{"formula": "ZrMgLa₂O", "sg": "P4/mmm", "xc": "r2SCAN meta-GGA", "ratio of absorption cross-section to particle volume for a small sphere suspended in water at wavelengths of 400 to 700 nm [μm²/μm³]": 19, "ratio of absorption cross-section to particle volume for a small sphere suspended in water at wavelengths of 700 to 1350 nm [μm²/μm³]": 6.0}
{"formula": "Ga₉Fe₄Y₁₁", "sg": "Cmmm", "xc": "r2SCAN meta-GGA", "magnetization M [μB/atom]": 0.00}